{"formula": "monoclinic HfO2", "sg": "P21/c", "case": "Sc on Hf's site next to Ti on Hf's site, charge 0, spin 1/2, about C1 symmetry, nucleus: Hf with 7 O at 2.03 to 2.22 Å, 2.15 Å from the atom with the most spin", "xc": "r2SCAN on HSE06 geometries", "remark": "a lower, rearranged state exists; the isotropic part lacks core polarization", "Hf-177 isotropic HFCC [MHz]": -16.9, "axial part (A∥ − A_iso)/2 of the ¹⁷⁷Hf hyperfine tensor [MHz]": -0.54}